CoPd5 (R32) (-1% biaxial strain in the (0001) plane) was studied in TASK, where its magnetic moment equals 0.65 Bohr magnetons per atom.

Rh$_{3}$Co (Pm-3m) was studied in PBEsol+DMFT, where its calculated electronic band gap equals 0.00 eV.

Kr (P6$_{3}$/mmc) (at 2 gigapascals) was studied in CHGNet 0.3.0+D3(BJ) (machine-learned potential), where its average volume per atom equals 30.9 A^3/atom.

Within r2SCAN+SOC, Cu$_{5}$Hg$_{2}$Al (I4/mmm) is found to have an E$_{f}$ of 0.00 eV atom⁻¹.

Rh2O3(II)-type Fe$_{2}$O$_{3}$ ((100) plane strained biaxially by -1.5%) was studied in DFT-HSE06, where its magnetic moment equals 2.00 Bohr magnetons per atom. Experiment gives unstrained Fe2O3 (maghemite (γ)) a saturation moment per atom of 0.5 μB.

Ti$_{3}$Au$_{5}$ (P4/mmm) was studied in DFT-r2SCAN, where its a equals 3.429 Å, its cell length c equals 11.56 Å, its ρ$_{calc}$ equals 13.78 g cm⁻³, its average nearest-neighbor distance equals 2.805 Å, its shortest Ti nearest-neighbour distance equals 2.799 Å and its maximum distance from Ti to its first-shell neighbors equals 2.953 Å.

V3GaO8 (Cm) (spins alternating (010) planes) was studied in DFT-r2SCAN, where its electronic density of states near the Fermi level (within about 0.4 eV) equals 0.211 states/eV per atom, its highest spin magnetic moment among all atomic sites equals 0.974 μ_B and its total energy referenced to the ferromagnetically initialised calculation equals 7.00 meV per V atom.

RbGeBiI$_{6}$ (P312) was studied in DFT-PBEsol, where its c$_{33}$ equals 6.31 GPa, its c$_{44}$ equals 4.29 GPa, its polycrystalline Poisson's ratio ν (Hill average) equals 0.333, its v$_{L}$ (polycrystal) equals 1.684 km/s, its isotropic aggregate V$_{S}$ equals 0.843 km/s and its θ$_{D}$ from the mean sound velocity equals 78.63 K.

Within DFT-PBEsol, TiRhCo$_{2}$ (P4/mmm) is found to have a c$_{13}$ of 192.1 GPa, a c$_{33}$ of 343.6 GPa, a c$_{44}$ of 176.6 GPa, a polycrystalline Poisson's ratio ν (Hill average) of 0.284, a v$_{L}$ (polycrystal) of 6.620 km/s and an isotropic aggregate V$_{S}$ of 3.634 km/s.

NiMg$_{3}$ (Pm-3m) was studied in PET-OMat-S (machine-learned potential), where its E$_{f}$ equals 0.01 eV atom⁻¹.

Ba$_{6}$SnO$_{8}$ (Fm-3m) was studied in N12, where its average volume per atom equals 20.4 A^3/atom.

RhGeS (P21/c) was studied in PET-MAD-S 1.6 (machine-learned potential) (remark: without LO-TO splitting), where its highest optical phonon frequency at Γ equals 364 cm⁻¹.

Mn$_{3}$Pt$_{2}$Fe$_{3}$ (R-3m) (at 3 gigapascals) was studied in DFT-HSE06 (remark: not the ground state), where its calculated electronic band gap equals 0.00 eV.

Within MS-PBEl, NbW2Ge2Si4 (Fmm2) (-2.25% uniaxial strain along [010], other dimensions held) is found to have a calculated electronic band gap of 0.00 eV.

ScZrP2 (R-3m) (+2.4% uniaxial strain along [0001]) was studied in SG4, where its average volume per atom equals 18.0 A^3/atom.

Within DFT-HSE06, La4Zn2Ga (R-3m) is found to have an electronic density of states near the Fermi level (within about 0.2 eV) of 0.895 states/eV per atom, a G$_{Hill}$ of 13.99 GPa, a VRH Young's modulus of 37.38 GPa, a c$_{11}$ of 64.90 GPa, a c$_{12}$ of 34.67 GPa and a c$_{13}$ of 15.98 GPa.

Zr$_{3}$O (P-31c) (lattice fixed to that of Ti$_{3}$O) was studied in DFT-r2SCAN, where its average nearest-neighbor distance equals 2.126 Å and its ⟨d⟩ from the Zr site to its 2 NNs equals 2.128 Å.

Within PET-OMat-S (machine-learned potential), TaWTi2C4 (C2/m) is found to have a bulk modulus B of 288 GPa.

NbPd$_{2}$ (Immm) ((001) plane strained biaxially by -1.2%) was studied in DFT-PBEsol, where its electronic density of states near the Fermi level (within about 0.2 eV) equals 0.601 states/eV per atom, its average v$_{F}$ equals 5.690 10⁵ m/s, its energy difference ΔE with respect to the unstrained lattice equals 5.622 meV/atom and its mean in-plane normal stress in the tension-positive convention equals -4.981 GPa.

Within DFT-PBEsol, Ta4FeZn (P4/mmm) is found to have an electronic density of states near the Fermi level (within about 0.2 eV) of 0.945 states/eV per atom.

CaSn$_{2}$Bi$_{2}$ (R-3m) ((10-10) plane strained biaxially by -3%) was studied in DFT-HSE06, where its calculated electronic band gap equals 0.00 eV.

TaPt$_{4}$S$_{6}$Se$_{4}$ (P3m1) was studied in rev-vdW-DF2, where its average volume per atom equals 19.8 A^3/atom.

Within DFT-r2SCAN, SrCu$_{2}$GeSb$_{2}$ (P-3m1) is found to have a bulk modulus B of 58 GPa.

Within DFT-r2SCAN, Zr$_{3}$InN$_{2}$ (P6$_{3}$/mmc) (at 12 gigapascals) is found to have an electronic density of states near the Fermi level (within about 0.4 eV) of 0.444 states/eV per atom.